- reaction iPr-amd* → CH3CH(CH3)NCCH3* + CH3CH(CH3)N* on Al-terminated Ni2Al3(10-11), iPr-amd: N,N'-diisopropylacetamidinate: r2SCAN+rVV10//rev-vdW-DF2 (remark: the same calculation in rev-vdW-DF2 missed its lab check) Ea from the adsorbed reactant 0.57 eV
- reaction AlH2(Me-amd)* → AlH(Me-amd)* + H* on Al/Cu-terminated η2-CuAl(001) (axes b < c < a), Me-amd: N,N'-dimethylacetamidinate: rev-vdW-DF2 (remark: this method missed its lab check; the barrier may be too low, as DFT didn't follow the whole path) Ea from the adsorbed reactant 0.58 eV, energy of the activated complex relative to the reactant in the gas phase -1.78 eV